First-principles data

Q: What does r²SCAN give for tetragonal AgAl5Ti4 (P4/mmm) (+2.4% uniaxial strain along [001], other dimensions held)?
A: The electronic DOS in a window of about ±0.2 eV centered on the Fermi energy is 0.661 states/eV per atom, the strain energy per atom is 4.405 meV atom⁻¹ and the longitudinal stress in uniaxial tension (+) or compression (−) is 3.877 GPa.

Task: estimate the SevenNet-0 (machine-learned potential) result for RbLi2InF6 (R-3).
Answer: G_Hill 11.43 GPa, modulus of elasticity (Hill average) 30.20 GPa, Voigt-Reuss-Hill Poisson ratio ν_VRH 0.321, polycrystalline longitudinal sound velocity 3.639 km s⁻¹, aggregate shear-wave velocity V_S 1.867 km s⁻¹ and θ_D^el 244.0 K

Q: What does EAM (force field) give for TaAl6 (C2/m)?
A: The lowest Γ-point phonon frequency excluding acoustic modes (imaginary reported as negative) is 53.73 cm⁻¹.

Q: What does TPSSh give for triclinic C6H11NSe5 (P1) (at 2 GPa)?
A: The theoretical direct band gap is 2.122 eV.

Q: What does HISS give for monoclinic CH4N2S (thiourea) (P21/c) (at 2 GPa)?
A: The theoretical direct band gap is 6.002 eV and the hole effective mass (harmonic mean over directions) is 2.126 m0.

Task: estimate the PET-MAD-S 1.6+D3(BJ) (machine-learned potential) result for rhombohedral CdHg2Se5Zn2 (R3m) (R3m order with 12% unlike pairs).
Answer: bulk modulus 54 GPa

Q: What does r²SCAN give for monoclinic BaCs2Te4Zn2 (C2/m)?
A: The volume per atom is 40.0 Å³ per atom.

Task: estimate the PBEsol result for monoclinic Al7CoCu6 (P2/m) (+1.5% biaxial strain in the (001) plane).
Answer: direction-averaged in-plane stress σ_ip (positive for tension) 1.567 GPa